{"compound": "CsPCl6", "space_group": "F-43m, no. 216", "method": "MS-B86bl", "E_form [eV atom⁻¹]": -0.91}
{"compound": "Sr4In2Zn6Sn3Ge5", "space_group": "Fmm2, no. 42", "system": "biaxially strained by +0.75% in the (001) plane", "method": "hybrid DFT (HSE06)", "computed band gap [eV]": 0.00}
{"compound": "PbGe8C", "space_group": "R3m, no. 160", "method": "GFN1-xTB (tight binding)", "V/N [Å3/atom]": 23.4}
{"compound": "KMnCl3", "space_group": "Pm-3m, no. 221", "method": "PBEsol+SOC", "net spin moment [Bohr magnetons per atom]": 0.00}
{"compound": "HfMnIrSn", "space_group": "F-43m, no. 216", "method": "DFT (r2SCAN)", "CBM effective mass [m_e]": 1.96}
{"compound": "HfZrS2Se2", "space_group": "P3m1", "method": "RPA@r2SCAN", "configurational energy (Cm ordering taken as zero) [meV per atom]": -0.573}
{"compound": "rock-salt HfN", "space_group": "Fm-3m", "method": "DFT (PBEsol)", "mean density of states in a window of roughly ±0.2 eV centred on EF [states/eV per atom]": 0.296, "avg. Fermi velocity vF [10⁵ m/s]": 11.13, "isotropic shear modulus μ (Hill approximation) [GPa]": 177.9, "Young's modulus E in the Hill approximation [GPa]": 443.7, "polycrystalline Poisson's ratio ν (Hill average)": 0.247, "polycrystalline longitudinal sound velocity [km s⁻¹]": 6.135, "lab value": "shear modulus = 202 GPa (cubic), Young's modulus = 464 GPa (NaCl type), Poisson's ratio = 0.25 (cubic)"}
{"compound": "Ga5Al3Te3Se5", "space_group": "P3m1, no. 156", "system": "under an applied pressure of 0.5 GPa", "method": "M06-SX", "computed direct band gap [eV]": 1.498}
{"compound": "Zr27O49", "space_group": "P3m1, no. 156", "system": "biaxially strained by +0.8% in the (11-20) plane", "method": "DFT (r2SCAN)", "(11-20) out-of-plane strain [%]": -0.772}
{"compound": "Mg2AgCl5", "space_group": "Cmcm, no. 63", "method": "hybrid DFT (HSE06)", "computed direct band gap [eV]": 4.660}
{"compound": "C18H8N4Se2", "space_group": "C2/m, no. 12", "system": "under an applied pressure of 1 GPa", "method": "vdW-DF2", "mean density of states in a window of roughly ±0.4 eV centred on EF [states/eV per atom]": 0.178}
{"compound": "La3LuIn4", "space_group": "P4/mmm, no. 123", "method": "hybrid DFT (HSE06)", "remark": "doubtful: it includes the strain energy of another functional's geometry", "E_form [eV atom⁻¹]": -0.60}